Calculated properties

formula  space group  case  theory  remark  result
monoclinic HfO$_{2}$  P2$_{1}$/c, #14  missing oxygen atom paired with a tungsten-for-hafnium substitution, charge -1, spin 3/2, on the O site with 3 Hf at a mean 2.08 Å, about C1 symmetry, nucleus: O with 1 W at 2.02 Å and 2 Hf at 2.02 to 2.09 Å, 2.02 Å from the atom with the most spin  PBEsol on HSE06 geometries  -  isotropic ¹⁷O hyperfine coupling a 1.84 MHz; axial ¹⁷O hyperfine coupling b (A∥ = a + 2b) 1.88 MHz; quadrupole coupling eQVzz/h of ¹⁷O -1.67 MHz; net spin on the atom (in its Voronoi cell) 0.128 electrons
rutile GeO$_{2}$  -  nitrogen-for-oxygen substitution paired with an aluminum-for-germanium substitution, charge +1, spin 1/2, about C1 symmetry, nucleus: O with 2 Ge at 1.85 to 1.87 Å and 1 Al at 1.92 Å, 2.39 Å from the atom with the most spin  r2SCAN on HSE06 geometries  this charge is never the stable one; in a test radical the isotropic part was over 25% off the all-electron value  isotropic ¹⁷O hyperfine coupling a -14.3 MHz; axial ¹⁷O hyperfine coupling b (A∥ = a + 2b) -14.1 MHz